{"formula": "Ca2SeH2", "sg": "I4/mmm, no. 139", "xc": "r2SCAN", "formation energy [eV per atom]": -1.3}
{"formula": "Hf2PdSb3", "sg": "P-4m2, no. 115", "xc": "r2SCAN", "formation energy [eV per atom]": -0.5}
{"formula": "MgYGaSn", "sg": "Pmmm, no. 47", "xc": "r2SCAN", "formation energy [eV per atom]": -0.5}
{"formula": "In2Al2As3N", "sg": "Amm2, no. 38", "xc": "PET-OMAD-S (machine-learned potential)", "formation energy [eV per atom]": -0.3}
{"formula": "Ge2SSe3", "sg": "P-3m1, no. 164", "xc": "r2SCAN+rVV10", "formation energy [eV per atom]": -0.2}
{"formula": "KSr2SbO", "sg": "P4/mmm, no. 123", "xc": "PBEsol", "formation energy [eV per atom]": -1.6}
{"formula": "TaS", "sg": "P-6m2", "xc": "HSE06", "remark": "doubtful: it includes the strain energy of another functional's geometry", "formation energy [eV per atom]": -0.8}
{"formula": "AgAt", "sg": "F-43m", "xc": "LAK", "formation energy [eV per atom]": -0.5}
{"formula": "In2Ga2SbAs3", "sg": "Cm", "xc": "r2SCAN", "formation energy [eV per atom]": -0.4}
{"formula": "LaRh2Si2C", "sg": "I4/mmm, no. 139", "xc": "MACE-MPA-0 (machine-learned potential)", "formation energy [eV per atom]": -0.9}
{"formula": "AcAg2BSe3S", "sg": "P1, no. 1", "xc": "rSCAN", "remark": "doubtful: it includes the strain energy of another functional's geometry", "formation energy [eV per atom]": -0.9}
{"formula": "Fr2CuAgTiTe4", "sg": "C222, no. 21", "xc": "r2SCAN+D3(BJ)-ATM", "formation energy [eV per atom]": -0.8}